At the DFT-LDA level, AgIn in Pnma shows a mean density of states in a window of roughly ±0.4 eV centred on E<sub>F</sub> of 0.323 states/eV per atom.

At the BLYP level, cubic Rh-In compound RhIn<sub>2</sub> in Fm-3m shows a mean density of states in a window of roughly ±0.4 eV centred on E<sub>F</sub> of 0.503 states/eV per atom.